Simulation summary

Task: estimate the DFT-PBEsol result for tetragonal ordered PdNiGe0.5Si0.5 (P4mm).
Answer: E_form -0.6 eV/atom

Q: What does r²SCAN+rVV10 give for rhombohedral Mg2Zn5S7 (R3m)?
A: The E_form is -1.2 eV/atom.

Q: What does DFT-HSE06 give for orthorhombic TiNiSi3 (Cmmm)?
A: The E_form is -0.4 eV/atom.

Task: estimate the DFT-PBEsol result for tetragonal YCdAsO (P4/nmm).
Answer: E_form -1.8 eV/atom

Q: What does PET-OMAD-S (machine-learned potential) give for hexagonal Nb4SiC3 (P6_3/mmc)?
A: The E_form is -0.6 eV/atom.

Task: estimate the optPBE-vdW result for tetragonal Pd4Cd3Al (I4/mmm).
Answer: E_form -0.5 eV/atom

Q: What does DFT-r2SCAN give for WPt5 (P4/mmm)?
A: The E_form is -0.1 eV/atom.

Q: What does PET-OMAD-S (machine-learned potential) give for hexagonal La2PtAs2 (P6_3/mmc)?
A: The E_form is -1.4 eV/atom.

Q: What does DFT-PBEsol give for orthorhombic Sc2Ga3 (Immm)?
A: The E_form is -0.5 eV/atom.

Task: estimate the DFT-PBEsol result for tetragonal MnAu9Cu2 (P4/mmm).
Answer: E_form 0.0 eV/atom

Task: estimate the rev-vdW-DF2 result for monoclinic Nb3VS10 (Pm).
Answer: E_form -0.8 eV/atom

Q: What does rev-vdW-DF2 give for trigonal silver fulminate (AgNCO)?
A: The E_form is 0.3 eV/atom.

Task: estimate the DFT-r2SCAN result for tetragonal ordered RuCoCuAl0.5Ga0.5 (P4mm) (remark: doubtful).
Answer: E_form 0.0 eV/atom

Q: What does PET-OMAD-S (machine-learned potential) give for trigonal ordered LiNbSe1.5S0.5 (P3m1)?
A: The E_form is -1.2 eV/atom.

Q: What does RPA@r²SCAN give for wurtzite cadmium(II) oxide (P6_3mc) (Cmc21 symmetry before relaxation)?
A: The E_form is -1.2 eV/atom.
In experiments on CdO (fcc, Fm-3m), the formation enthalpy is -258.2 kJ/mol (298 K).

Q: What does AM05 give for hafnium lead carbide MAX phase (remark: doubtful: it includes the strain energy of another functional's geometry)?
A: The E_form is -0.7 eV/atom.